First-principles data

We ran DFT (r2SCAN) on Na3Mn3Ge2Te8 in R-3m (remark: the magnetic order is undecided) and found that its largest atomic moment is 4.40 μB, its magnetisation is 0.00 T, its size of the spin polarisation at Fermi level is 0.0 % and its lead of parallel spins over the best other order is -3 meV per magnetic atom.
We ran DFT (r2SCAN) on Gd3CdC in Pm-3m and found that its largest atomic moment is 7.03 μB, its magnetisation is 2.13 T, its size of the spin polarisation at Fermi level is 23 % and its lead of parallel spins over the best other order is 36 meV per magnetic atom.
We ran r2SCAN+rVV10 on UMn4P2 in P42/mnm and found that its largest atomic moment is 3.11 μB, its magnetisation is 0.00 T, its size of the spin polarisation at Fermi level is 0.0 % and its lead of parallel spins over the best other order is -185 meV per magnetic atom.
When CoGeO4 in Cmmm is calculated with DFT (r2SCAN), the largest atomic moment is 0.55 μB, the magnetisation is 0.22 T, the size of the spin polarisation at Fermi level is 100 % and the lead of parallel spins over the best other order is 7 meV per magnetic atom.